First-principles data

Ti2ZrHfN4 (P-1, #2), vanadium-on-Ti substitution, on 1 of 8 sublattice sites by MACE-MPA-0 (machine-learned potential) → substitution energy 1.4 eV
PNbS4 (I-4, #82), Mo-on-Nb substitution, on 1 of 8 sublattice sites by PBE → substitution energy 1.3 eV
GaCuSSe (Cc, #9), I-on-S substitution, in-plane biaxial strain of +0.75%, (001)-oriented ({001} in the tetragonal setting), 1 of 8 sites doped by PET-OMat-S (machine-learned potential) → substitution energy 1.4 eV
VHfSi (P4/nmm, #129), Ge-on-Si substitution, on 1 of 8 sublattice sites by r2SCAN → substitution energy 0.3 eV
TiMo3N4 (P-6m2), Bi substituting for Mo (site 2 of 2), 1 in 12 by MACE-MPA-0 (machine-learned potential) → substitution energy 5.1 eV
ordered Sn0.25Si0.25Ge0.5 (R3m, #160), In-on-Si substitution, on 1 of 7 sublattice sites by optB86b-vdW (remark: doubtful: it includes the strain energy of another functional's geometry) → substitution energy 0.0 eV
Nb2CP MAX phase, As-on-P substitution, on 1 of 8 sublattice sites by r2SCAN → substitution energy 0.6 eV
Zn2CdMgO4 (Amm2, #38), Ag-on-Cd substitution, on 1 of 4 sublattice sites by PET-OMat-S (machine-learned potential) → substitution energy 2.5 eV